Simulation summary

MoW$_2$C$_3$ [P$\bar{6}$m2], +2% uniaxial strain along [11-20]
functional: r²SCAN
lattice constant c: 8.482 Å
density: 13.10 g/cm³
mean distance to the nearest neighbour: 2.196 Å
shortest distance from Mo to its first shell of neighbours: 2.196 Å
longest distance from Mo to its first shell of neighbours: 2.212 Å
mean transverse strain: -0.414 %

SrSiCS, sheet
functional: rev-vdW-DF2
remark: doubtful
density of states within about 0.2 eV of the Fermi level: 0.487 states/eV per atom

TiNbSi2 [Pmmm], -1.5% uniaxial strain along [010]
functional: LDA
volume: 14.5 Å³ per atom

CuCs$_2$SbF$_6$ [P4/mmm]
functional: PBE+D3(BJ)
volume: 20.1 Å³ per atom

ordered Sn$_{0.75}$Ge$_{0.25}$O$_2$ [Cmmm]
functional: GGA-PBEsol
formation energy: -1.71 eV per atom

NaLaTi2O6 [P4/mmm]
functional: r²SCAN
lattice constant a: 3.866 Å
lattice constant c: 7.827 Å
density: 5.019 g/cm³
mean distance to the nearest neighbour: 2.084 Å
shortest distance from Ti to another atom: 1.878 Å

Cu$_3$AgCo$_4$ [I4/mmm]
functional: EAM (force field)
shear modulus (Hill average): 45.08 GPa
Young's modulus (Hill average): 121.3 GPa
elastic constant C11: 161.9 GPa
elastic constant C12: 121.0 GPa
elastic constant C13: 113.9 GPa
elastic constant C33: 154.2 GPa

Hf3TiN4 [Cmmm], +2% biaxial strain in the (100) plane
functional: r²SCAN
longest distance from Hf to its first shell of neighbours: 2.274 Å
strain normal to the (100) plane: -1.253 %